DFT results

Task: estimate the ωB97X-D3(BJ) result for the transition state for NH3 + Si(CH3)(OSiH3)3 → CH4 + Si(NH2)(OSiH3)3 in the gas phase (singlet path; second reactant: a molecular model of a methyl; surface modeled: a low-k organosilicate).
Answer: forming Si–N bond length 1.85 Å and Mayer bond order of the developing silicon–nitrogen bond 0.81

Task: estimate the B3LYP-D4/C-PCM result for the first transition state in the aqueous cleavage of the Si-N bond of Si(NHSiH3)3-NH2 (a cluster model of silicon nitride) by water (helped by NH4⁺) (3 further explicit waters, etchant at 1 mol/L, associative path; at this point: Si-O forms and H transfer) (remark: the vibrations don't confirm a saddle).
Answer: Si–N_LG distance (LG: leaving group) 1.872 Å, forming Si–O bond distance 2.515 Å and angle between the forming bond and the leaving-group bond 174 °

Task: estimate the ωB97X-D3(BJ) result for the transition state for NH3 + Si(OH)(OSiH3)3 → H2O + Si(NH2)(OSiH3)3 in the gas phase (singlet path; second reactant: a molecular model of a lone silanol; surface modeled: silica).
Answer: forming Si–N bond length 1.87 Å and Mayer bond order of the developing silicon–nitrogen bond 0.83

Q: What does B3LYP-D4/C-PCM give for the first transition state in the aqueous cleavage of the Si-N bond of Si(OH)3-NH2 (a cluster model of silicon nitride) by water (6 further explicit waters, in pure water, associative path; at this point: Si-O forms)?
A: The Si–N_LG distance (LG: leaving group) is 1.913 Å, the abs(ν_imag) is 144 1/cm, the forming Si–O bond distance is 2.259 Å and the angle between the forming bond and the leaving-group bond is 171 °.

Q: What does ωB97X-D3(BJ) give for the reactant complex of the gas-phase reaction Si(CH3)2(N(CH3)2)2 + cyclo[NHSiH2NHSiH2] → Si(CH3)2(N(CH3)2)(cyclo[NSiH2NHSiH2]) + HN(CH3)2 (singlet; second reactant: a molecular model of a silazane ring of two Si; surface modeled: silicon nitride)?
A: The interatomic distance R(Si-N) for the bond cleaved during the reaction is 1.73 Å, the Si-N Mayer bond order (bond broken by the reaction) is 1.06, the interatomic distance R(H-N) for the bond cleaved during the reaction is 1.00 Å, the H-N Mayer bond order (bond broken by the reaction) is 0.93, the r(Si–N) for the bond made in the reaction is 3.32 Å and the Mayer bond order of the new Si–N bond made by the reaction is 0.04.

Q: What does B3LYP-D4/C-PCM give for the second activated complex in the rupture of the Si–N bond of Si(NHSiH3)(NH2)2–NHSiH3 (a cluster mimicking silicon nitride) by OH⁻ in aqueous medium (3 further explicit waters, etchant at 1 mol/L, associative path; at this point: H transfer)?
A: The Si–N_LG distance (LG: leaving group) is 2.008 Å and the abs(ν_imag) is 934 1/cm.

Task: estimate the B3LYP-D4/C-PCM result for the third intermediate in the aqueous cleavage of the Si-N bond of Si(NH2)3-N(CH3)SiH3 (a cluster model of SiCN) by acid hydrolysis with H3O⁺ (3 further explicit waters, etchant at 1 mol/L, associative path; at this point: adduct).
Answer: Si–N_LG distance (LG: leaving group) 1.741 Å, new-bond length d(Si–O) 1.654 Å and angle of the new bond relative to the bond to the leaving group 116 °

Q: What does B3LYP-D4/C-PCM give for the third intermediate in the aqueous cleavage of the Si-N bond of Si(NH2)3-N(SiH3)2 (a cluster model of silicon nitride) by acetic acid (3 further explicit waters, etchant at 1 mol/L, associative path; at this point: adduct)?
A: The Si–N_LG distance (LG: leaving group) is 1.828 Å.

Q: What does B3LYP-D4/C-PCM give for the sixth transition state in the aqueous cleavage of the Si-N bond of Si(NH2)2F-N(SiH3)2 (a cluster model of silicon nitride) by water (3 further explicit waters, in pure water, associative path; at this point: H transfer)?
A: The Si–N_LG distance (LG: leaving group) is 2.032 Å and the abs(ν_imag) is 1008 1/cm.

Task: estimate the PBE0-D3(BJ) result for gaseous Si(NHtBu)(OMe)3.
Answer: Si-N bond distance, center to ligand 1.695 Å, Si-O bond distance, center to ligand 1.630 Å, intrinsic atomic orbital (IAO) charge of the central Si atom 1.74 e and q_Bader(Si), central atom 3.25 e

Q: What does B3LYP-D4/C-PCM give for the third transition state in the aqueous cleavage of the Si-N bond of Si(NH2)2F-NH2 (a cluster model of silicon nitride) by HF with H3O⁺ (3 further explicit waters, etchant at 1 mol/L, its parts already together, associative path; at this point: 3 H transfers)?
A: The Si–N_LG distance (LG: leaving group) is 1.827 Å and the abs(ν_imag) is 518 1/cm.

Task: estimate the B3LYP-D4/C-PCM result for the first Si-N hydrolysis intermediate (silicon nitride cluster model SiF3-N(SiH3)2, HF-assisted, aqueous) (3 further explicit waters, etchant at 1 mol/L, associative path; at this point: adduct).
Answer: Si–N_LG distance (LG: leaving group) 1.730 Å

Task: estimate the B3LYP-D4/C-PCM result for intermediate INT1 of aqueous-phase Si–N bond scission by OH⁻ in the Si3N4 model cluster SiF3-N(SiH3)2 (3 further explicit waters, etchant at 1 mol/L, associative path; at this point: adduct).
Answer: Si–N_LG distance (LG: leaving group) 1.752 Å, new-bond length d(Si–O) 1.671 Å and angle of the new bond relative to the bond to the leaving group 123 °

Task: estimate the B3LYP-D4/C-PCM result for the second activated complex in the rupture of the Si–N bond of Si(NH2)3–NHSiH3 (a cluster mimicking silicon nitride) by NH2O⁻ in aqueous medium (3 further explicit waters, etchant at 1 mol/L, associative path; at this point: H transfer).
Answer: Si–N_LG distance (LG: leaving group) 2.009 Å and abs(ν_imag) 943 1/cm

Task: estimate the B3LYP-D4/C-PCM result for the first transition state in the aqueous cleavage of the Si-N bond of Si(NH2)2F-NHSiH3 (a cluster model of silicon nitride) by HO2⁻ (keeping its O-O bond) (3 further explicit waters, etchant at 1 mol/L, associative path; at this point: Si-O forms).
Answer: Si–N_LG distance (LG: leaving group) 1.709 Å, abs(ν_imag) 50 1/cm, forming Si–O bond distance 2.796 Å and angle between the forming bond and the leaving-group bond 78 °

Q: What does ωB97X-D3(BJ) give for an intermediate of the gas-phase reaction Si(CH3)3(N(CH3)2) + Si(NH2)4 → Si(CH3)3(NH2) + Si(NH2)3(N(CH3)2) (singlet, with both the old and the new bonds; second reactant: a molecular model of an amino group; surface modeled: silicon nitride)?
A: The Si–N distance for the longer bond formed in the reaction is 2.11 Å and the Mayer bond order of the longer Si-N bond formed in the reaction is 0.57.

Q: What does B3LYP-D4/C-PCM give for the second transition state in the aqueous cleavage of the Si-N bond of Si(NH2)3-NHSiF3 (a cluster model of silicon nitride) by OH⁻ (3 further explicit waters, etchant at 1 mol/L, associative path; at this point: Si-N breaks)?
A: The Si–N_LG distance (LG: leaving group) is 2.554 Å and the abs(ν_imag) is 121 1/cm.

Task: estimate the B3LYP-D4/C-PCM result for transition state 2 of the aqueous Si(NH2)3-NHSiF3 + H3PO4 reaction (Si-N cleavage, silicon nitride cluster model) (3 further explicit waters, etchant at 1 mol/L, associative path; at this point: 3 H transfers).
Answer: Si–N_LG distance (LG: leaving group) 1.762 Å and abs(ν_imag) 702 1/cm

Task: estimate the B3LYP-D4/C-PCM result for Si(OH)3–NHSiF3 in aqueous solution (dash indicates the target bond, before onset of attack).
Answer: Si–N_LG distance (LG: leaving group) 1.722 Å

Q: What does ωB97X-D3(BJ) give for the SiCl(CH3)3 + SiH3N(CH3)2 → Si(CH3)3(N(CH3)2) + SiH3Cl ligand-transfer reaction in the gas phase?
A: The d(Si–N) of the new bond in the first product is 1.74 Å, the MBO of the newly formed Si–N bond in product 1 is 1.07, the Hirshfeld stockholder charge on the first product's silicon atom is 0.41 e, the Si–Cl internuclear separation for the new bond in the second-listed product is 2.05 Å, the Mayer bond order between the newly bonded Si and Cl atoms in the second product is 1.13 and the partial atomic charge of silicon in the second product (Hirshfeld method) is 0.34 e.

Task: estimate the B3LYP-D4/C-PCM result for the second transition state in the aqueous cleavage of the Si-N bond of Si(NH2)3-NHSiH3 (a cluster model of silicon nitride) by water (helped by H2PO4⁻) (3 further explicit waters, etchant at 1 mol/L, associative path; at this point: H transfer).
Answer: Si–N_LG distance (LG: leaving group) 1.784 Å and abs(ν_imag) 583 1/cm

Q: What does ωB97X-D3(BJ) give for the product complex of the gas-phase reaction Si(CH3)3(NHSi(CH3)3) + HOSiH2OSiH2OH → Si(CH3)3(OSiH2OSiH2OH) + Si(CH3)3(NH2) (singlet; path: proton relay through the neighboring OH; second reactant: a molecular model of a pair of neighbouring silanols; surface modeled: silica)?
A: The interatomic distance R(Si-N) for the bond cleaved during the reaction is 4.07 Å, the Si-N Mayer bond order (bond broken by the reaction) is 0.00, the H-O distance (shorter bond that the reaction breaks) is 3.33 Å, the H-O Mayer bond order (shorter bond that the reaction breaks) is 0.00, the H-O distance (longer bond that the reaction breaks) is 3.39 Å and the H-O Mayer bond order (longer bond that the reaction breaks) is 0.00.

Q: What does B3LYP-D4/C-PCM give for the first transition state in the aqueous cleavage of the Si-N bond of Si(NH2)2F-NHSiH3 (a cluster model of silicon nitride) by acetic acid (3 further explicit waters, etchant at 1 mol/L, associative path; at this point: Si-O forms)?
A: The Si–N_LG distance (LG: leaving group) is 1.696 Å, the abs(ν_imag) is 118 1/cm, the forming Si–O bond distance is 2.377 Å and the angle between the forming bond and the leaving-group bond is 83 °.

Q: What does B3LYP-D4/C-PCM give for the second transition state in the aqueous cleavage of the Si-N bond of Si(NHSiH3)(OSiH3)(OH)-NHSiH3 (a cluster model of silicon oxynitride) by OH⁻ (3 further explicit waters, etchant at 1 mol/L, associative path; at this point: H transfer)?
A: The Si–N_LG distance (LG: leaving group) is 1.946 Å and the abs(ν_imag) is 1043 1/cm.